Within r²SCAN, lanthanum palladium platinum silicide (La2PdPt4Si3) in P-4m2 is found to have a DOS at EF of 0.56 per eV per atom.

Within r²SCAN, La4Cd3In intermetallic in R-3m is found to have a DOS at EF of 0.94 per eV per atom.

Within r²SCAN, Y3Mg3PdCuAg in P-6 is found to have a DOS at EF of 0.81 per eV per atom.

Within r2SCAN+U, barium vanadium oxide (BaVO3) in Pm-3m is found to have a DOS at EF of 0.30 per eV per atom.

Ti4Ta3 intermetallic in P2_1/m was studied in r²SCAN, where its DOS at EF equals 1.17 per eV per atom.

Within r²SCAN, MnPd2Cu intermetallic in Fm-3m is found to have a DOS at EF of 0.20 per eV per atom.

La2PtGa7 intermetallic in P-4m2 was studied in r²SCAN, where its DOS at EF equals 0.37 per eV per atom.

Zr6CoRh intermetallic in I4/mmm was studied in r²SCAN, where its DOS at EF equals 0.68 per eV per atom.

Hf2MnGa6 intermetallic in C2/m was studied in r²SCAN, where its DOS at EF equals 0.34 per eV per atom.

Within r2SCAN+rVV10, actinium tin nitride (Ac3SnN) in Pm-3m is found to have a DOS at EF of 0.57 per eV per atom.

Within r²SCAN, SnRhNiLaP in P4/nmm is found to have a DOS at EF of 0.59 per eV per atom.

V2Mn4Al3 intermetallic in P-3m1 was studied in r²SCAN, where its DOS at EF equals 0.44 per eV per atom.

Within r²SCAN, calcium magnesium palladium phosphide (CaMgPd5P2) in P4/mmm is found to have a DOS at EF of 0.23 per eV per atom.

Within r²SCAN, Sc2Ni2Ge in Immm is found to have a DOS at EF of 0.70 per eV per atom.

NbNiSi2 in P4/nmm was studied in r²SCAN, where its DOS at EF equals 0.34 per eV per atom.

Within r²SCAN, Ta2Ni5 intermetallic in Ibam is found to have a DOS at EF of 0.95 per eV per atom.

La7BCl12 in R-3 was studied in r2SCAN+rVV10, where its DOS at EF equals 0.23 per eV per atom.

Ba2CmReO6 in Fm-3m was studied in r²SCAN, where its DOS at EF equals 0.39 per eV per atom.

zirconium titanium telluride (Zr4TiTe8) in C2/m was studied in r2SCAN+rVV10, where its DOS at EF equals 0.42 per eV per atom.

Within r2SCAN+rVV10, K7ZrP4 in Pmn21 is found to have a DOS at EF of 0.79 per eV per atom.

Ti5Pt intermetallic in Cmmm was studied in r²SCAN, where its DOS at EF equals 0.73 per eV per atom.

Within r²SCAN, TiCrAlC in P-3m1 is found to have a DOS at EF of 0.40 per eV per atom.

Within r²SCAN, LaAg8Sn3 intermetallic in P3m1 is found to have a DOS at EF of 0.35 per eV per atom.

WIr2Zn intermetallic in P4/mmm was studied in r²SCAN, where its DOS at EF equals 0.42 per eV per atom.